We ran r²SCAN on Hf9Cd3CN2 [#164] (constrained to the Ti9Cd3CN2 lattice) and found that its density of states within about 0.4 eV of the Fermi level is 0.406 states/eV per atom. When Na2AgBiS4 [P2] is calculated with GGA-PBEsol, the density of states within about 0.4 eV of the Fermi level is 0.380 states/eV per atom and the energy relative to the I-4 order is -93.19 meV/atom. We ran TASK on MnRu2Li [#166] (under 9 GPa) and found that its density of states within about 0.4 eV of the Fermi level is 0.879 states/eV per atom and its largest spin moment on one atom is 2.855 μB. We ran HSE12s on Ni10HgAu [#12] (under +2.25% shear between [010] and [100]) (remark: doubtful: the cells may be in different spin or electronic states, so their differences needn't come from the stated change) and found that its density of states within about 0.4 eV of the Fermi level is 0.214 states/eV per atom, its spin polarisation near the Fermi level is 1.05 % and its largest spin moment on one atom is 0.953 μB. We ran GAM on PdIr6Sn4 [#156] and found that its density of states within about 0.4 eV of the Fermi level is 0.686 states/eV per atom. We ran rSCAN on WAlO4 [#71] (under 20 GPa) (remark: doubtful: the cells may differ in a second way, such as a distortion that only some of them made, so their differences needn't come from the stated change) and found that its density of states within about 0.4 eV of the Fermi level is 0.462 states/eV per atom. We ran r²SCAN on CeCuHf2N4 [Cmcm] (+2.4% biaxial strain in the (001) plane, other dimensions held) (remark: doubtful: the cell isn't fully relaxed) and found that its density of states within about 0.4 eV of the Fermi level is 0.375 states/eV per atom, its spin polarisation near the Fermi level is 78.19 %, its largest spin moment on one atom is 0.710 μB, its energy relative to the unstrained cell is 22.95 meV/atom and its mean in-plane stress, positive in tension is 10.99 GPa. When Ti2TaNbCo4Al4 [#8] (ε_biax = +3% in the (001) plane) is calculated with optB88-vdW, the density of states within about 0.4 eV of the Fermi level is 0.830 states/eV per atom. When V2Ta4C3N3 [#156] is calculated with r²SCAN, the density of states within about 0.4 eV of the Fermi level is 0.563 states/eV per atom, the shear modulus (Hill average) is 181.4 GPa, the Young's modulus (Hill average) is 457.8 GPa, the elastic constant C11 is 570.9 GPa, the elastic constant C12 is 204.8 GPa and the elastic constant C13 is 133.5 GPa. When Fe2Se3 [#148] (moments aligned ferromagnetically) is calculated with GGA-PBEsol, the density of states within about 0.4 eV of the Fermi level is 1.071 states/eV per atom, the spin polarisation near the Fermi level is -26.93 % and the largest spin moment on one atom is 1.542 μB. When URuB4 [#65] (uniaxial strain ∥ [001]: +3%) is calculated with DFT-LDA, the density of states within about 0.4 eV of the Fermi level is 1.013 states/eV per atom. We ran MS2 on Ge2Si11C [#44] (under 12 GPa) and found that its density of states within about 0.4 eV of the Fermi level is 0.042 states/eV per atom. We ran rev-vdW-DF2 on Cr3MnSe8 [#166] ((0001)-plane biaxial strain: -4.5%, cell clamped out of plane) and found that its density of states within about 0.4 eV of the Fermi level is 0.627 states/eV per atom, its spin polarisation near the Fermi level is 50.03 %, its largest spin moment on one atom is 2.721 μB, its energy relative to the unstrained cell is 34.70 meV/atom and its mean in-plane stress, positive in tension is -6.131 GPa. When Mn3Pd5 [P4/mmm] (no spin) is calculated with BEEF-vdW, the density of states within about 0.4 eV of the Fermi level is 1.704 states/eV per atom. We ran GGA-PBEsol on NiPtAl12 [#2] and found that its density of states within about 0.4 eV of the Fermi level is 0.362 states/eV per atom. When ZnHg3P8 [#12] (ε_biax = +0.75% in the (100) plane) is calculated with DFT-LDA (remark: doubtful: a label or description may not fit the structure that was computed), the density of states within about 0.4 eV of the Fermi level is 0.189 states/eV per atom.